Computed values

Crystal, Space group, Method, Result
LaSc3Ga4, Pmma, r2SCAN, "electrons per atom (filled shells, La 5d) 2.6; band centre from the Fermi level (filled shells, La 5d) -2.20 eV; electrons per atom (filled shells, La 4f) 0.2; band centre from the Fermi level (filled shells, La 4f) -1.27 eV; electrons per atom (filled shells, Sc 3d) 1.8; band centre from the Fermi level (filled shells, Sc 3d) -1.73 eV"
Pd4PtAgAu2, P4/mmm, r2SCAN, "electrons per atom (filled shells, Pd 4d) 9.4; band centre from the Fermi level (filled shells, Pd 4d) -2.26 eV; electrons per atom (filled shells, Pt 5d) 9.0; band centre from the Fermi level (filled shells, Pt 5d) -2.68 eV; electrons per atom (filled shells, Ag 4d) 9.8; band centre from the Fermi level (filled shells, Ag 4d) -4.25 eV"
Cs3RbMo2O8, P-3m1, r2SCAN, "electrons per atom (filled shells, Cs 5p) 5.9; band centre from the valence band top (filled shells, Cs 5p) -5.94 eV; electrons per atom (filled shells, Rb 4p) 6.0; band centre from the valence band top (filled shells, Rb 4p) -8.09 eV; electrons per atom (filled shells, Mo 4d) 3.5; band centre from the valence band top (filled shells, Mo 4d) -2.83 eV"
AuAsTe2, P2, r2SCAN+rVV10, "electrons per atom (filled shells, Au 5d) 9.7; band centre from the valence band top (filled shells, Au 5d) -3.68 eV; electrons per atom (filled shells, As 4s) 1.9; band centre from the valence band top (filled shells, As 4s) -10.84 eV; electrons per atom (filled shells, As 4p) 3.0; band centre from the valence band top (filled shells, As 4p) -4.18 eV"